r2SCAN+U gives the (101) surface of RbMnF4·H2O in C2/c (ending in H (out of FH) over Rb, F (out of FH) and O, from the bulk band edges) an electron affinity (EA) of 3.31 eV. HSE06 hybrid DFT predicts that USb$_{2}$O$_{6}$(11-1) in C2/m (2 O termination above O, from the bulk band edges) has an electron affinity (EA) of 3.99 eV. HSE06 hybrid DFT predicts that the (201) surface of LaS2 in Pnma (ending in S over S and 2 S, from the bulk band edges) has an electron affinity (EA) of 3.76 eV. r2SCAN meta-GGA gives KTlO$_{2}$(21-34) in R-3m (KTlO$_{2}$ termination above KTlO$_{2}$, from the bulk band edges) an electron affinity (EA) of 3.38 eV.